Computed values

An O atom (bonded to 3 Ga; 3.71 Å from the defect) at an O vacancy (charge +2; the missing O was bonded to 3 Ga; nearest metals Ga at 1.9 Å, Ga at 2.1 Å, Ga at 2.4 Å, Ga at 3.5 Å and Ga at 3.5 Å) in amorphous Ga2O3 was studied in r²SCAN (remark: not checked against measurements; a learned potential made the glass; without the cell's charged background, about 0.2 eV higher per unit of positive charge; with the core hole its sign may differ), where its initial-state O 1s core-level binding energy shift relative to the O average in the defect-free film equals 0.47 eV and its initial-state contribution to the O 1s binding energy shift, referenced to the same atom with no defect present equals 0.24 eV. An O atom (bonded to 1 In and 2 Ga; 3.31 Å from the defect) at an O vacancy holding two H (charge +2; as one H on metal and a hydroxyl; the missing O was bonded to 3 Ga; nearest metals Ga at 1.8 Å, Ga at 2.3 Å, Ga at 2.7 Å, Ga at 3.0 Å and Ga at 3.0 Å) in amorphous oxide of In and Ga in the atomic ratio 1:2 was studied in r²SCAN (remark: not checked against measurements; a learned potential made the glass; without the cell's charged background, about 0.2 eV higher per unit of positive charge; with the core hole its sign may differ), where its initial-state O 1s core-level binding energy shift relative to the O average in the defect-free film equals -0.05 eV and its initial-state contribution to the O 1s binding energy shift, referenced to the same atom with no defect present equals -0.09 eV. Within r²SCAN, an O atom (bonded to 2 In and 2 Zn; 3.40 Å from the defect) at an O vacancy holding one H (charge -1; as H on metal; the missing O was bonded to 1 In and 3 Zn; nearest metals Zn at 1.6 Å, Zn at 1.9 Å, In at 2.1 Å, Zn at 2.5 Å and Zn at 3.1 Å) in amorphous In-Zn oxide (In:Zn = 1:5) (remark: not checked against measurements; a learned potential made the glass; it may ionize in a larger cell; metals trap two of the electrons, and in HSE06 such forms are almost never as stable as charge +1; without the cell's charged background, about 0.2 eV higher per unit of positive charge; with the core hole its sign may differ) is found to have an initial-state O 1s core-level binding energy shift relative to the O average in the defect-free film of 0.25 eV and an initial-state contribution to the O 1s binding energy shift, referenced to the same atom with no defect present of -0.07 eV. Within r²SCAN, an O atom (neighbours Ga at 1.85 Å (which has 4 O), Ga at 1.87 Å (3 O), Ga at 1.92 Å (4 O); 2.62 Å from the defect) at an O vacancy holding two H (charge 0; as two H on metals; the missing O was bonded to 3 Ga; nearest metals Ga at 1.9 Å, Ga at 2.0 Å, Ga at 2.1 Å, Ga at 3.7 Å and Ga at 3.9 Å) in amorphous In-Ga oxide (In:Ga = 1:5) (remark: not checked against measurements; a learned potential made the glass; with the core hole its sign may differ) is found to have an initial-state O 1s core-level binding energy shift relative to the O average in the defect-free film of 0.46 eV and an initial-state contribution to the O 1s binding energy shift, referenced to the same atom with no defect present of -0.21 eV. Within r²SCAN, an O atom (bonded to 1 Ga and 2 Zn; 2.82 Å from the defect) (the lower in shift of 2 such) at an O vacancy holding two H (charge 0; as two H on metals; the missing O was bonded to 2 Ga and 1 Zn; nearest metals Ga at 2.0 Å, Zn at 2.0 Å, Ga at 2.3 Å, Ga at 3.2 Å and Ga at 3.2 Å) in amorphous oxide of Ga and Zn in the atomic ratio 2:1 (remark: not checked against measurements; a learned potential made the glass; with the core hole its sign may differ) is found to have an initial-state O 1s core-level binding energy shift relative to the O average in the defect-free film of -0.34 eV and an initial-state contribution to the O 1s binding energy shift, referenced to the same atom with no defect present of 0.46 eV. Within r²SCAN, an O atom (bonded to 2 In and 2 Zn; 3.05 Å from the defect) at interstitial H (charge +1; as a hydroxyl; nearest metals In at 2.6 Å, In at 2.7 Å, In at 2.7 Å, In at 2.8 Å and In at 2.9 Å) in amorphous oxide of In and Zn in the atomic ratio 1:1 (remark: not checked against measurements; a learned potential made the glass; without the cell's charged background, about 0.2 eV higher per unit of positive charge; with the core hole its sign may differ) is found to have an initial-state O 1s core-level binding energy shift relative to the O average in the defect-free film of 0.26 eV and an initial-state contribution to the O 1s binding energy shift, referenced to the same atom with no defect present of 0.06 eV. An O atom (of a hydroxyl; neighbours Zn at 2.00 Å (which has 4 O), In at 2.26 Å (5 O), In at 2.40 Å (5 O); H at 0.983 Å; 0.98 Å from the defect) at interstitial H (charge +1; as a hydroxyl; nearest metals Zn at 2.6 Å, In at 2.7 Å, In at 3.0 Å, In at 3.0 Å and In at 3.0 Å) in amorphous In-Ga-Zn-O (In:Ga:Zn = 2:1:1) was studied in r²SCAN (remark: not checked against measurements; a learned potential made the glass; includes a lasting rearrangement of the glass; without the cell's charged background, about 0.2 eV higher per unit of positive charge; with the core hole its sign may differ), where its initial-state O 1s core-level binding energy shift relative to the O average in the defect-free film equals 0.69 eV and its initial-state contribution to the O 1s binding energy shift, referenced to the same atom with no defect present equals 0.81 eV. Within r²SCAN, an O atom (bonded to 1 In, 1 Ga and 1 Zn; 3.83 Å from the defect) at an O vacancy holding one H (charge -1; as H on metal; the missing O was bonded to 3 In and 1 Zn; nearest metals In at 2.1 Å, Zn at 2.3 Å, In at 2.4 Å, In at 2.4 Å and In at 3.1 Å) in amorphous In-Ga-Zn oxide (In:Ga:Zn = 1:3:6) (remark: not checked against measurements; a learned potential made the glass; it may ionize in a larger cell; metals trap two of the electrons, and in HSE06 such forms are almost never as stable as charge +1; without the cell's charged background, about 0.2 eV higher per unit of positive charge; with the core hole its sign may differ) is found to have an initial-state O 1s core-level binding energy shift relative to the O average in the defect-free film of 0.18 eV and an initial-state contribution to the O 1s binding energy shift, referenced to the same atom with no defect present of -0.07 eV.